Simulation summary

Crystal  Symmetry  Theory  Remark  E_f [eV per atom]
TaPtS2Se2  Pm, No. 6  vdW-DF-cx  doubtful: it includes the strain energy of another functional's geometry  -0.63